Simulation summary

tetragonal In2 Pd8 Se1 in #123, r2SCAN structure by r2SCAN with spin–orbit coupling + Boltzmann transport with a constant mean free path (remark: the same calculation in r2SCAN missed its lab check) => ordinary weak-field Hall coefficient at 295 K (negative if electron-like) (field along a) 4.96 ×10⁻¹⁰ m³/C, ordinary weak-field Hall coefficient at 295 K (negative if electron-like) (field along c) 5.56 ×10⁻¹⁰ m³/C, ordinary weak-field Hall coefficient at 295 K (negative if electron-like) (averaged over directions) 5.16 ×10⁻¹⁰ m³/C
L21 Ni₂HfSn by PBEsol + Boltzmann transport with electron-phonon scattering (remark: the same calculation in r2SCAN missed its lab check on Hall coefficients for a constant mean free path) => ordinary weak-field Hall coefficient at 295 K (negative if electron-like) 3.25 ×10⁻¹⁰ m³/C, phonon-limited Hall mobility at 295 K 8.5 cm²/(V s)
cubic Ru3 Sn7 in #229, r2SCAN structure by r2SCAN + Boltzmann transport with a constant relaxation time (remark: this method missed its lab check on Hall coefficients for a constant mean free path) => ordinary weak-field Hall coefficient at 295 K (negative if electron-like) 9.37 ×10⁻¹⁰ m³/C
CsCl-type YTl by r2SCAN + Boltzmann transport with electron-phonon scattering (remark: this method missed its lab check on Hall coefficients for a constant mean free path) => ordinary weak-field Hall coefficient at 295 K (negative if electron-like) -4.84 ×10⁻¹⁰ m³/C, phonon-limited Hall mobility at 295 K 14 cm²/(V s)
monoclinic Ga2 La3 Ni4 in #12, r2SCAN structure, axes b < c < a by PBEsol + Boltzmann transport with a constant mean free path (remark: the same calculation in r2SCAN missed its lab check) => ordinary weak-field Hall coefficient at 295 K (negative if electron-like) (averaged over directions) 1.41 ×10⁻¹⁰ m³/C
MgZn2-type BaMg₂, r2SCAN structure by PBEsol + Boltzmann transport with a constant mean free path (remark: the same calculation in r2SCAN missed its lab check; so anisotropic that a polycrystal's value can lie far from the mean) => ordinary weak-field Hall coefficient at 295 K (negative if electron-like) (field along a) 6.19 ×10⁻¹⁰ m³/C, ordinary weak-field Hall coefficient at 295 K (negative if electron-like) (field along c) 7.22 ×10⁻¹⁰ m³/C, ordinary weak-field Hall coefficient at 295 K (negative if electron-like) (averaged over directions) 6.54 ×10⁻¹⁰ m³/C
WCoB in Pnma, r2SCAN structure, axes b < a < c by r2SCAN + Boltzmann transport with a constant mean free path (remark: this method missed its lab check; the bands' parts of the mean Hall coefficient nearly cancel, so unequal scattering could change even its sign) => ordinary weak-field Hall coefficient at 295 K (negative if electron-like) (field along a) 5.16 ×10⁻¹⁰ m³/C, ordinary weak-field Hall coefficient at 295 K (negative if electron-like) (field along b) 5.79 ×10⁻¹⁰ m³/C, ordinary weak-field Hall coefficient at 295 K (negative if electron-like) (field along c) -9.01 ×10⁻¹⁰ m³/C, ordinary weak-field Hall coefficient at 295 K (negative if electron-like) (averaged over directions) 0.647 ×10⁻¹⁰ m³/C
tetragonal Co2 Si2 Y1 in #139, r2SCAN structure by PBEsol + Boltzmann transport with a constant relaxation time (remark: the same calculation in r2SCAN missed its lab check on Hall coefficients for a constant mean free path; a component's sign depends on the scattering that is assumed) => ordinary weak-field Hall coefficient at 295 K (negative if electron-like) (field along a) 4.64 ×10⁻¹⁰ m³/C, ordinary weak-field Hall coefficient at 295 K (negative if electron-like) (field along c) 3.69 ×10⁻¹⁰ m³/C, ordinary weak-field Hall coefficient at 295 K (negative if electron-like) (averaged over directions) 4.32 ×10⁻¹⁰ m³/C
orthorhombic Ru1 Si1 Y1 in #62, r2SCAN structure, axes b < a < c by HSE06 + Boltzmann transport with a constant relaxation time (remark: the same calculation in r2SCAN missed its lab check on Hall coefficients for a constant mean free path; so anisotropic that a polycrystal's value can lie far from the mean) => ordinary weak-field Hall coefficient at 295 K (negative if electron-like) (field along a) 0.142 ×10⁻¹⁰ m³/C, ordinary weak-field Hall coefficient at 295 K (negative if electron-like) (field along b) 14.4 ×10⁻¹⁰ m³/C, ordinary weak-field Hall coefficient at 295 K (negative if electron-like) (field along c) 3.31 ×10⁻¹⁰ m³/C, ordinary weak-field Hall coefficient at 295 K (negative if electron-like) (averaged over directions) 5.95 ×10⁻¹⁰ m³/C
monoclinic Br1 C1 Y1 in #12, r2SCAN structure, axes b < a < c by r2SCAN with spin–orbit coupling + Boltzmann transport with a constant mean free path (remark: the same calculation in r2SCAN missed its lab check; without dispersion, so weakly bound layers or chains may lie too far apart; so anisotropic that a polycrystal's value can lie far from the mean; numerically unsure, as it hardly conducts in one direction) => ordinary weak-field Hall coefficient at 295 K (negative if electron-like) (averaged over directions) -4.98 ×10⁻¹⁰ m³/C
orthorhombic C7 Re2 Sc5 in #65, r2SCAN structure, axes c < a < b by PBEsol + Boltzmann transport with a constant mean free path (remark: the same calculation in r2SCAN missed its lab check; a component's sign depends on the scattering that is assumed; so anisotropic that a polycrystal's value can lie far from the mean) => ordinary weak-field Hall coefficient at 295 K (negative if electron-like) (field along a) 7.60 ×10⁻¹⁰ m³/C, ordinary weak-field Hall coefficient at 295 K (negative if electron-like) (field along b) -1.40 ×10⁻¹⁰ m³/C, ordinary weak-field Hall coefficient at 295 K (negative if electron-like) (field along c) 14.7 ×10⁻¹⁰ m³/C, ordinary weak-field Hall coefficient at 295 K (negative if electron-like) (averaged over directions) 6.96 ×10⁻¹⁰ m³/C
orthorhombic Rh3 Te2 in #63, r2SCAN structure, axes a < c < b by r2SCAN + Boltzmann transport with a constant relaxation time (remark: this method missed its lab check on Hall coefficients for a constant mean free path; the mean Hall coefficient's sign depends on the scattering that is assumed; so anisotropic that a polycrystal's value can lie far from the mean) => ordinary weak-field Hall coefficient at 295 K (negative if electron-like) (field along a) -4.12 ×10⁻¹⁰ m³/C, ordinary weak-field Hall coefficient at 295 K (negative if electron-like) (field along b) 3.15 ×10⁻¹⁰ m³/C, ordinary weak-field Hall coefficient at 295 K (negative if electron-like) (field along c) 1.97 ×10⁻¹⁰ m³/C, ordinary weak-field Hall coefficient at 295 K (negative if electron-like) (averaged over directions) 0.335 ×10⁻¹⁰ m³/C
tetragonal B2 Re1 Ti2 in #127, r2SCAN structure by LAK + Boltzmann transport with a constant mean free path (remark: the same calculation in r2SCAN missed its lab check; a component's sign depends on the scattering that is assumed; so anisotropic that a polycrystal's value can lie far from the mean) => ordinary weak-field Hall coefficient at 295 K (negative if electron-like) (field along a) -0.072 ×10⁻¹⁰ m³/C, ordinary weak-field Hall coefficient at 295 K (negative if electron-like) (field along c) 4.59 ×10⁻¹⁰ m³/C, ordinary weak-field Hall coefficient at 295 K (negative if electron-like) (averaged over directions) 1.48 ×10⁻¹⁰ m³/C
1T-TiTe2 in P-3m1 by PBEsol + Boltzmann transport with electron-phonon scattering (remark: the same calculation in r2SCAN missed its lab check on Hall coefficients for a constant mean free path; without dispersion, so weakly bound layers or chains may lie too far apart; the lattice has imaginary phonons at 295 K in one or more functionals; so anisotropic that a polycrystal's value can lie far from the mean; the functionals disagree on the Hall coefficient's sign) => ordinary weak-field Hall coefficient at 295 K (negative if electron-like) (field along a) 4.30 ×10⁻¹⁰ m³/C, ordinary weak-field Hall coefficient at 295 K (negative if electron-like) (field along c) 2.57 ×10⁻¹⁰ m³/C, ordinary weak-field Hall coefficient at 295 K (negative if electron-like) (averaged over directions) 3.72 ×10⁻¹⁰ m³/C, phonon-limited Hall mobility at 295 K (from the means over directions) 8.9 cm²/(V s)
hexagonal Ge1 Ru1 Sc1 in #189, r2SCAN structure by PBEsol + Boltzmann transport with a constant relaxation time (remark: the same calculation in r2SCAN missed its lab check on Hall coefficients for a constant mean free path; the mean Hall coefficient's sign depends on the scattering that is assumed; so anisotropic that a polycrystal's value can lie far from the mean; numerically unsure, as it hardly conducts in one direction) => ordinary weak-field Hall coefficient at 295 K (negative if electron-like) (field along a) 4.07 ×10⁻¹⁰ m³/C, ordinary weak-field Hall coefficient at 295 K (negative if electron-like) (field along c) 51.4 ×10⁻¹⁰ m³/C, ordinary weak-field Hall coefficient at 295 K (negative if electron-like) (averaged over directions) 19.9 ×10⁻¹⁰ m³/C
orthorhombic As1 La1 N1 Ni2 in #63, r2SCAN structure, axes a < c < b by r2SCAN + Boltzmann transport with a constant mean free path (remark: this method missed its lab check; a component's sign depends on the scattering that is assumed; the bands' parts of the mean Hall coefficient nearly cancel, so unequal scattering could change even its sign) => ordinary weak-field Hall coefficient at 295 K (negative if electron-like) (field along a) 0.926 ×10⁻¹⁰ m³/C, ordinary weak-field Hall coefficient at 295 K (negative if electron-like) (field along b) -0.437 ×10⁻¹⁰ m³/C, ordinary weak-field Hall coefficient at 295 K (negative if electron-like) (field along c) -1.39 ×10⁻¹⁰ m³/C, ordinary weak-field Hall coefficient at 295 K (negative if electron-like) (averaged over directions) -0.301 ×10⁻¹⁰ m³/C
C15 SrPt₂, r2SCAN structure by PBEsol + Boltzmann transport with a constant relaxation time (remark: the same calculation in r2SCAN missed its lab check on Hall coefficients for a constant mean free path; the mean Hall coefficient's sign depends on the scattering that is assumed) => ordinary weak-field Hall coefficient at 295 K (negative if electron-like) 1.58 ×10⁻¹⁰ m³/C
hexagonal C1 Sb3 Zr5 in #193, r2SCAN structure by r2SCAN with spin–orbit coupling + Boltzmann transport with a constant mean free path (remark: the same calculation in r2SCAN missed its lab check) => ordinary weak-field Hall coefficient at 295 K (negative if electron-like) (field along a) -4.94 ×10⁻¹⁰ m³/C, ordinary weak-field Hall coefficient at 295 K (negative if electron-like) (field along c) -15.2 ×10⁻¹⁰ m³/C, ordinary weak-field Hall coefficient at 295 K (negative if electron-like) (averaged over directions) -8.37 ×10⁻¹⁰ m³/C
pyrite-type platinum diantimonide, r2SCAN structure by PBEsol + Boltzmann transport with a constant relaxation time (remark: the same calculation in r2SCAN missed its lab check on Hall coefficients for a constant mean free path; it has a gap, or nearly one, in some functional, so may be no metal; the mean Hall coefficient's sign depends on the scattering that is assumed) => ordinary weak-field Hall coefficient at 295 K (negative if electron-like) -20.2 ×10⁻¹⁰ m³/C
monoclinic LaPt₂Ge₂ in #14, r2SCAN structure, axes b < c < a by LAK + Boltzmann transport with a constant relaxation time (remark: the same calculation in r2SCAN missed its lab check on Hall coefficients for a constant mean free path; so anisotropic that a polycrystal's value can lie far from the mean) => ordinary weak-field Hall coefficient at 295 K (negative if electron-like) (averaged over directions) 0.299 ×10⁻¹⁰ m³/C
CsCl-type PdAl by r2SCAN + Boltzmann transport with electron-phonon scattering (remark: this method missed its lab check on Hall coefficients for a constant mean free path) => ordinary weak-field Hall coefficient at 295 K (negative if electron-like) 0.241 ×10⁻¹⁰ m³/C, phonon-limited Hall mobility at 295 K 3.3 cm²/(V s)
Cr3Si-type Nb₃Rh by r2SCAN + Boltzmann transport with electron-phonon scattering (remark: this method missed its lab check on Hall coefficients for a constant mean free path) => ordinary weak-field Hall coefficient at 295 K (negative if electron-like) 0.839 ×10⁻¹⁰ m³/C, phonon-limited Hall mobility at 295 K 2.7 cm²/(V s)
orthorhombic In4 Rh2 Sc5 in #55, r2SCAN structure, axes c < a < b by HSE06 + Boltzmann transport with a constant relaxation time (remark: the same calculation in r2SCAN missed its lab check on Hall coefficients for a constant mean free path; a component's sign depends on the scattering that is assumed; so anisotropic that a polycrystal's value can lie far from the mean) => ordinary weak-field Hall coefficient at 295 K (negative if electron-like) (field along a) 0.480 ×10⁻¹⁰ m³/C, ordinary weak-field Hall coefficient at 295 K (negative if electron-like) (field along b) -0.659 ×10⁻¹⁰ m³/C, ordinary weak-field Hall coefficient at 295 K (negative if electron-like) (field along c) -2.58 ×10⁻¹⁰ m³/C, ordinary weak-field Hall coefficient at 295 K (negative if electron-like) (averaged over directions) -0.918 ×10⁻¹⁰ m³/C
cubic Al12 Re1 in #204, r2SCAN structure by r2SCAN + Boltzmann transport with a constant mean free path (remark: this method missed its lab check) => ordinary weak-field Hall coefficient at 295 K (negative if electron-like) 9.25 ×10⁻¹⁰ m³/C
orthorhombic In5 Y3 in #63, r2SCAN structure, axes b < a < c by r2SCAN + Boltzmann transport with a constant mean free path (remark: this method missed its lab check; the mean Hall coefficient's sign depends on the scattering that is assumed; the bands' parts of the mean Hall coefficient nearly cancel, so unequal scattering could change even its sign) => ordinary weak-field Hall coefficient at 295 K (negative if electron-like) (field along a) 1.48 ×10⁻¹⁰ m³/C, ordinary weak-field Hall coefficient at 295 K (negative if electron-like) (field along b) -1.11 ×10⁻¹⁰ m³/C, ordinary weak-field Hall coefficient at 295 K (negative if electron-like) (field along c) 0.490 ×10⁻¹⁰ m³/C, ordinary weak-field Hall coefficient at 295 K (negative if electron-like) (averaged over directions) 0.288 ×10⁻¹⁰ m³/C
cubic Ag1 Au1 Zn2 in #225, r2SCAN structure by r2SCAN with spin–orbit coupling + Boltzmann transport with a constant mean free path (remark: the same calculation in r2SCAN missed its lab check) => ordinary weak-field Hall coefficient at 295 K (negative if electron-like) 0.521 ×10⁻¹⁰ m³/C
cubic Ag2 In1 Sc1 in #225, r2SCAN structure by r2SCAN + Boltzmann transport with a constant mean free path (remark: this method missed its lab check; the mean Hall coefficient's sign depends on the scattering that is assumed; the bands' parts of the mean Hall coefficient nearly cancel, so unequal scattering could change even its sign) => ordinary weak-field Hall coefficient at 295 K (negative if electron-like) 0.986 ×10⁻¹⁰ m³/C
B19 MoRh, r2SCAN structure, axes b < a < c by HSE06 + Boltzmann transport with a constant relaxation time (remark: the same calculation in r2SCAN missed its lab check on Hall coefficients for a constant mean free path; the lattice has imaginary phonons at 295 K in one or more functionals) => ordinary weak-field Hall coefficient at 295 K (negative if electron-like) (field along a) 1.73 ×10⁻¹⁰ m³/C, ordinary weak-field Hall coefficient at 295 K (negative if electron-like) (field along b) 2.36 ×10⁻¹⁰ m³/C, ordinary weak-field Hall coefficient at 295 K (negative if electron-like) (field along c) 0.870 ×10⁻¹⁰ m³/C, ordinary weak-field Hall coefficient at 295 K (negative if electron-like) (averaged over directions) 1.65 ×10⁻¹⁰ m³/C
Zr5Pb3 in P63/mcm, r2SCAN structure by r2SCAN with spin–orbit coupling + Boltzmann transport with a constant relaxation time (remark: the same calculation in r2SCAN missed its lab check on Hall coefficients for a constant mean free path; a component's sign depends on the scattering that is assumed) => ordinary weak-field Hall coefficient at 295 K (negative if electron-like) (field along a) 1.43 ×10⁻¹⁰ m³/C, ordinary weak-field Hall coefficient at 295 K (negative if electron-like) (field along c) 13.5 ×10⁻¹⁰ m³/C, ordinary weak-field Hall coefficient at 295 K (negative if electron-like) (averaged over directions) 5.47 ×10⁻¹⁰ m³/C
hexagonal Al1 Si1 Sr1 in #187, r2SCAN structure by r2SCAN + Boltzmann transport with a constant mean free path (remark: this method missed its lab check; the mean Hall coefficient's sign depends on the scattering that is assumed) => ordinary weak-field Hall coefficient at 295 K (negative if electron-like) (field along a) 0.511 ×10⁻¹⁰ m³/C, ordinary weak-field Hall coefficient at 295 K (negative if electron-like) (field along c) -2.67 ×10⁻¹⁰ m³/C, ordinary weak-field Hall coefficient at 295 K (negative if electron-like) (averaged over directions) -0.551 ×10⁻¹⁰ m³/C
YPdGe in Imm2, r2SCAN structure, axes a < c < b by LAK + Boltzmann transport with a constant relaxation time (remark: the same calculation in r2SCAN missed its lab check on Hall coefficients for a constant mean free path; so anisotropic that a polycrystal's value can lie far from the mean) => ordinary weak-field Hall coefficient at 295 K (negative if electron-like) (field along a) 8.03 ×10⁻¹⁰ m³/C, ordinary weak-field Hall coefficient at 295 K (negative if electron-like) (field along b) 14.4 ×10⁻¹⁰ m³/C, ordinary weak-field Hall coefficient at 295 K (negative if electron-like) (field along c) 11.0 ×10⁻¹⁰ m³/C, ordinary weak-field Hall coefficient at 295 K (negative if electron-like) (averaged over directions) 11.2 ×10⁻¹⁰ m³/C
hexagonal Ba1 In9 Ir2 in #191, r2SCAN structure by r2SCAN + Boltzmann transport with a constant relaxation time (remark: this method missed its lab check on Hall coefficients for a constant mean free path) => ordinary weak-field Hall coefficient at 295 K (negative if electron-like) (field along a) 13.6 ×10⁻¹⁰ m³/C, ordinary weak-field Hall coefficient at 295 K (negative if electron-like) (field along c) 21.0 ×10⁻¹⁰ m³/C, ordinary weak-field Hall coefficient at 295 K (negative if electron-like) (averaged over directions) 16.1 ×10⁻¹⁰ m³/C